{"compound": "AgCu", "space_group": "No. 194", "system": "on the lattice of SnCu", "method": "MS2", "density of states within about 0.2 eV of the Fermi level [states/eV per atom]": 0.293, "mean Fermi velocity [10⁵ m/s]": 7.796}
{"compound": "WCo2GeSi2", "space_group": "No. 99", "method": "DFT (PBEsol)", "volume [Å³ per atom]": 12}
{"compound": "K2Zn2PAs", "space_group": "P-6m2", "method": "MS2", "computed smallest direct gap [eV]": 0.818}
{"compound": "Ba2Pb2SbSe2Br", "space_group": "No. 139", "method": "DFT (PBEsol)", "volume [Å³ per atom]": 34}
{"compound": "CoPt2", "space_group": "Immm", "method": "DFT (PBEsol)", "lowest optical phonon at the zone centre (negative if imaginary) [cm⁻¹]": 105.8}
{"compound": "half-Heusler TiPtGe", "method": "DFT (PBEsol)", "birefringence (extraordinary less ordinary index)": 0.000}
{"compound": "ZnAs", "space_group": "No. 2", "method": "r2SCAN meta-GGA", "density of states within about 0.2 eV of the Fermi level [states/eV per atom]": 0.046}
{"compound": "Hf3IrAl3Si2", "space_group": "P-62m", "method": "SCAN+rVV10", "density of states within about 0.2 eV of the Fermi level [states/eV per atom]": 0.608}